DFT results

According to MACE-MPA-0 (machine-learned potential), Ga3Al2N2Sb3 in I-4m2 (remark: doubtful: it relaxed to a cell whose proportions differ from the given one's by over 8%) has a min. optical phonon freq. at Γ (imag. as negative) of 23.77 cm^-1.

At the HSE level, UFeS3 in Cmcm ([001] axis strained uniaxially by +1.6%) shows a maximum site-projected spin moment of 1.982 μB.

At the LDA level, SrMoFeP2 in I-4m2 (magnetic ordering: UUD) (remark: doubtful) shows an energy relative to the FM-initialized state of -1.710 meV per Fe atom.

At the PET-MAD-S 1.6 (machine-learned potential) level, In5AlSb6 in C222 shows a min. optical phonon freq. at Γ (imag. as negative) of 42.30 cm^-1.